First-principles data

Task: estimate the r2SCAN+rVV10 result for BaZnSnAs (space group I4/mmm).
Answer: compression modulus 48 GPa